DFT results

Q: What does HSE06 hybrid DFT give for substitutional Fe on the Hf site in baddeleyite-type hafnia (charge +2, spin 3, about C1 symmetry, nucleus: O with 1 Fe at 2.21 Å and 2 Hf at 2.22 to 2.26 Å, 2.21 Å from the atom with the most spin) (remark: a lower, rearranged state exists)?
A: The ¹⁷O A-tensor eigenvalue of smallest magnitude is 0.64 MHz, the oxygen-17 hyperfine interaction tensor eigenvalue with the middle absolute value is 6.11 MHz, the principal component of A(¹⁷O) with the largest absolute value is -56.6 MHz and the core correction A1c to the ¹⁷O Fermi-contact hyperfine coupling is 20.2 MHz.

Task: estimate the HSE06 hybrid DFT result for substitutional Ge on the Si site complexed with substitutional B on the Si site in low quartz (silica) (charge +1, spin 1, about C1 symmetry, nucleus: O with 1 B at 1.43 Å and 1 Ge at 1.79 Å, 2.49 Å from the atom with the most spin) (remark: HSE06, which gave the structure, may spread the hole too far).
Answer: ¹⁷O A-tensor eigenvalue of smallest magnitude 2.53 MHz, oxygen-17 hyperfine interaction tensor eigenvalue with the middle absolute value 6.16 MHz, principal component of A(¹⁷O) with the largest absolute value -97.3 MHz and core correction A1c to the ¹⁷O Fermi-contact hyperfine coupling 30.0 MHz